1. monoclinic RbKH4N2 [#6], uniaxial strain ε = +1.5% along [100]: DFT-PBEsol (remark: doubtful) mh* (harmonic average over directions) 1.502 m_0
2. orthorhombic ScPb2NbO6 [#25]: mBJ (remark: doubtful) mh* (harmonic average over directions) 0.706 m_0
3. monoclinic SnZnSi2O6 [#15], (100) biaxial strain, ε = +2.25%: rSCAN (remark: doubtful) mh* (harmonic average over directions) 5.351 m_0
4. trigonal BSc2N3 [#156]: DFT-PBEsol mh* (harmonic average over directions) 2.248 m_0
5. rhombohedral ScB4N5 [#160]: DFT-r2SCAN mh* (harmonic average over directions) 0.709 m_0
6. monoclinic zinc pyroarsenate [#12], +2% [010] uniaxial strain, lateral dimensions fixed: DFT-r2SCAN mh* (harmonic average over directions) 1.639 m_0, strain energy Es 2.394 meV per atom, σ (uniaxial, tension positive) 3.426 GPa
7. Mo2SeS3, nanosheet, strained -0.8% along both in-plane axes: GLLB-SC mh* (harmonic average over directions) 0.579 m_0
8. trigonal Al3P2As [#156]: DFT-PBE mh* (harmonic average over directions) 0.309 m_0, polycrystalline shear modulus in the Voigt-Reuss-Hill approximation 44.57 GPa, modulus of elasticity (Hill average) 112.2 GPa, C11 144.9 GPa, C12 47.86 GPa
9. cubic CdAl2Te4 [#227]: DFT-PBE mh* (harmonic average over directions) 0.421 m_0, polycrystalline shear modulus in the Voigt-Reuss-Hill approximation 18.45 GPa, modulus of elasticity (Hill average) 48.88 GPa, C11 58.27 GPa, C12 40.73 GPa
10. tetragonal LiAuRe2O8 [#82]: mBJ (remark: doubtful) mh* (harmonic average over directions) 2.787 m_0
11. orthorhombic Al6P5As [#21]: DFT-PBEsol mh* (harmonic average over directions) 0.324 m_0
12. Sn2GeMgO4, nanosheet, uniaxial strain εxx = +1.6%, x ∥ shortest lattice vector: r²SCAN+rVV10 mh* (harmonic average over directions) 4.071 m_0, strain energy Es 0.969 meV per atom, 2D uniaxial stress σ (positive in tension) 0.578 N/m